amorphous In2O3, O atom (bonded to 4 In at 2.09 to 2.31 Å) (the lower in coupling of 2 such), pristine structure from quench run 3
functional: r²SCAN
remark: such values missed their lab check; a learned potential made the glass; the sign means little, as η is near 1
nuclear quadrupole coupling constant C_Q of ¹⁷O: -3.82 MHz
EFG asymmetry parameter η: 0.92